HSE06 hybrid DFT run on 4H-silicon carbide, C_Si–Al_Si complex, in its lowest form at each charge (remark: not checked against measurements) finished: change in formation energy at a hydrostatic volume change of -1.5% (charge -1, Fermi level at the valence band top) = -142 meV, change in formation energy at a hydrostatic volume change of +1.5% (charge -1, Fermi level at the valence band top) = 135 meV, change in formation energy at -2% biaxial strain in the (001) plane (charge -1, Fermi level at the valence band top) = -428 meV, change in formation energy at +2% biaxial strain in the (001) plane (charge -1, Fermi level at the valence band top) = 192 meV, change in formation energy at -1% strain under uniaxial stress along [100] in the most favourable orientation (charge -1, Fermi level at the valence band top) = -142 meV, change in formation energy at +1% strain under uniaxial stress along [100] in the most favourable orientation (charge -1, Fermi level at the valence band top) = 10 meV